Computed values

| Compound | Symmetry | Case | Functional | Remark | Result |
|---|---|---|---|---|---|
| scandium monogermanide (ScGe) | Cmcm | biaxially strained by +0.5% in the (100) plane | PBEsol | - | density of states within about 0.2 eV of the Fermi energy 0.508 states/eV per atom; avg. Fermi velocity vF 4.399 10⁵ m/s; elastic strain energy 0.452 meV/atom; direction-averaged in-plane stress σip (positive for tension) 0.941 GPa |
| Ti₂SeS | Imm2 | biaxially strained by -1.5% in the (100) plane | PBE | doubtful | density of states within about 0.2 eV of the Fermi energy 0.205 states/eV per atom |